{"formula": "chalcopyrite copper gallium sulfide", "xc": "HSE06", "volumetric mass density [g/cm3]": 4.324, "mean nearest-neighbour distance [angstrom]": 2.301, "unit cell dimension a [angstrom]": 5.365, "c-axis length [angstrom]": 10.53, "average of the 4 shortest interatomic distances from the Cu site [angstrom]": 2.326, "experimental value": "density = 4.29 g/cm³ (chalcopyrite), a = 5.36, c = 10.49 Å (chalcopyrite, 298 K)"}
{"formula": "Ag3Zn", "sg": "P63/mmc", "xc": "r²SCAN", "volumetric mass density [g/cm3]": 9.813, "mean nearest-neighbour distance [angstrom]": 2.830, "unit cell dimension a [angstrom]": 5.722, "c-axis length [angstrom]": 4.643, "average of the 12 shortest interatomic distances from the Ag site [angstrom]": 2.857}